When the band of the skeletal bend at C bonded to four Si (mixed with the motion of the slab's own bonds; one mode per cell) at the reacting site after the step Si2H6(g) → Si2H5* + H* (at the two atoms of one dimer (bare Si and bare C)) on clean Si(001)-2×1 (2.4 nm² cell) is calculated with GGA-PBEsol (remark: the product may have lower forms), the harmonic wavenumber is 589 cm-1.
We ran rev-vdW-DF2 on the band of the symmetric C-H stretch of CH2 bonded to C and Si (one mode per cell) at the reacting site after the step O-H* + Si(nPr)(OMe)3 → O-Si(nPr)(OMe)2* + MeOH on α-cristobalite SiO2(101) surface with 4.9 single silanol groups per nm² (lateral cell size 1.6 nm²) (remark: such values missed their lab check in r2SCAN+rVV10; the product may have lower forms) and found that its harmonic wavenumber is 2916 cm-1.